compound, space group, case, functional, remark, result
W2Mo7Pt3, Pm, "Zr_{W} center (site 2 of 2), 1 in 4", DFT (r2SCAN), -, density of states within about 0.4 eV of the Fermi level 0.824 states/eV per atom
Co4Ga3Al, P4/mmm, "Cu_{Co} center (next to 4 Al and 4 Ga), 1 in 16", MACE-MPA-0 (machine-learned potential), -, substitution energy 0.71 eV
Hg3ZnSe2Te2, Pm, "S substituting for Te (next to 4 Hg), 1 in 8", PET-MAD-S 1.6 (machine-learned potential), -, substitution energy -0.33 eV
MgRuO4, -, "(001) film, about 8 Å thick ({101} on the underlying tetragonal axes)", hybrid DFT (HSE06), doubtful, theoretical band gap 0.54 eV
SrSb2 (010) surface, P21/m, 13.0 Å film, DFT (r2SCAN), -, work function 3.63 eV
InMnGaF6, P312, "neutral Li interstitial, 27-atom cell", Hartree-Fock, -, net spin moment of the cell 14 μB; largest spin moment on one atom 4.577 μB
Pt2Ag7, P-62m, -, PET-OMAD-S (machine-learned potential), -, formation energy 0.06 eV/atom
Sn2O3, -, "Sb_{Sn} center (6-fold site) in a sheet, 1 in 12", DFT (r2SCAN), -, lattice constant a 3.243 Å; lattice constant b 14.93 Å; height between the outermost atoms 5.005 Å; mean distance from the doped site to its 6 nearest neighbours 2.133 Å; change in area per atom 0.667 %
Y6Sb2As3Te, P-1, "W_{Sb} center, 1 in 6", hybrid DFT (HSE06), doubtful: it includes the strain energy of another functional's geometry, substitution energy 7.74 eV
HfNiGa (10-10) surface, P-62m, 5.9 Å film, r²SCAN+SOC, -, density of states within about 0.2 eV of the Fermi level 0.908 states/eV per atom
NiAs-type MoN, P63/mmc, -, DFT (PBEsol), -, density of states within about 0.4 eV of the Fermi level 0.475 states/eV per atom
TiNbAu8, P4/m, -, WC, -, net magnetic moment 0.08 μB/atom
MoO2, -, "(111) film, about 8 Å thick, with S for the outermost O", hybrid DFT (HSE06), "doubtful: the run may have ended in a false, metastable or unconverged electronic or spin state", electron affinity 5.32 eV
SrSi2-type BaSi2, -, "Sr_{Ba} center, 1 in 16", hybrid DFT (HSE06), doubtful: it includes the strain energy of another functional's geometry, substitution energy 0.08 eV
Zn2ZrF8 (001) surface, C2/m, 4.3 Å film, WC, -, electron affinity 3.10 eV
Ir2Cu3Al3 (11-20) surface, P3m1, 10.4 Å film, HISS, -, work function 4.69 eV
BaCaPb, Pnma, "Bi_{Pb} center, 1 in 8", hybrid DFT (HSE06), -, theoretical widest gap near the Fermi level 0.319 eV; net spin moment of the cell 0.998 μB; largest spin moment on one atom 0.012 μB
Cs3Ag2Cl3Br2, Fmmm, "I_{Cl} center (next to 6 Cs), 1 in 9", DFT (PBEsol), -, substitution energy 0.53 eV
MgAs2O6, P-31m, -, HSEsol, -, theoretical widest gap near the Fermi level 5.123 eV; theoretical gap between filled and empty levels 5.123 eV
RbClF (100) surface, I4/mmm, 7.9 Å film, hybrid DFT (HSE06), -, mean distance to the nearest neighbour 2.351 Å; distance between the film's outermost nuclei 5.926 Å; shortest distance between two atoms 2.015 Å
BaO3 (010) surface, Aea2, 7.1 Å film, PET-OMat-S (machine-learned potential), -, surface energy 0.36 J/m2
YOs3B2, P6/mmm, "neutral Va_{Y} center, 36-atom cell, from the pure elements", hybrid DFT (HSE06), doubtful: it includes the strain energy of another functional's geometry, formation energy 5.14 eV
CoPd2, C2/m, -, hybrid DFT (HSE06), -, density of states within about 0.2 eV of the Fermi level 0.305 states/eV per atom; spin polarisation near the Fermi level -31.97 %; largest spin moment on one atom 2.483 μB
MgAg2SiTe4, I-42m, -, DFT (PBEsol), -, hole mass (harmonic mean over directions) 0.195 m_e; shear modulus (Hill average) 14.04 GPa; Young's modulus (Hill average) 38.28 GPa; elastic constant C11 59.18 GPa; elastic constant C12 41.82 GPa